When diffusion of hydrogen along the Σ5 (310)[001] symmetrical tilt grain boundary in body-centered cubic molybdenum is calculated with GGA-PBEsol (remark: the same calculation in r2SCAN missed its lab check), the migration barrier of the interstitial H (along [001]) is 0.46 eV and the migration barrier of the interstitial H (along [1-30]) is 0.46 eV.
We ran RPBE on interfacial diffusion of H at the Ir(111)/α-Al2O3(0001) coincidence interface with Al termination (3:1 lattice match, 30° rotation, strains of -1.1% and -1.1% in Al2O3) (remark: the same calculation in r2SCAN missed its lab check; an idealized interface; the cell's two interfaces act on each other across the thin layer) and found that its migration barrier of the interstitial H (along [-101]) is 0.32 eV and its migration barrier of the interstitial H (along [1-21]) is 0.32 eV.
When H diffusion along the coincidence interface of Mo(110) with two sheets of graphene (coincidence lattice of 16:22 surface meshes, azimuthal rotation 6.2°, graphene strained by -0.1% and -2.6%) is calculated with rev-vdW-DF2 (remark: the same calculation in r2SCAN missed its lab check; an idealized interface), the migration barrier of the interstitial H (along [-111]) is 0.80 eV and the migration barrier of the interstitial H (along [1-12]) is 0.80 eV.
We ran RPBE on H diffusion along the coincident-site Cu(111)/TaN(0001) heterointerface (Ta-terminated, WC-type TaN) (4:3 lattice match, 30° rotation, strains of -0.6% and -0.6% in TaN) (remark: the same calculation in r2SCAN missed its lab check; an idealized interface) and found that its migration barrier of the interstitial H (along [-101]) is 0.43 eV and its migration barrier of the interstitial H (along [1-21]) is 0.43 eV.